Simulation summary

Calculations on ordered NbAs0.5P0.5 (space group Imm2, #44) with DFT (PBEsol) (remark: without LO-TO splitting) yield a highest zone-center phonon of 377 cm-1.
With DFT (PBEsol), we obtain for the (010) surface of C54 TiSi2 (space group Fddd) (10.2 Å film) a surface energy of 2.2 J/m2.
Calculations on a nanosheet of ordered Sn0.75Ge0.25O with DFT (PBEsol) (remark: doubtful: the cell and its end members may not have kept one structure) yield an energy of mixing from SnO and GeO as such sheets of -1.219 meV/atom.
Calculations on fcc Ir (001) (space group Fm-3m, #225) (11.5 Å film) with DFT (PBEsol) yield a work function of 5.7 eV. In the lab, the (001) surface of Ir (Fm-3m) shows a work function of 5.67 eV (fcc, single crystal, (001) face).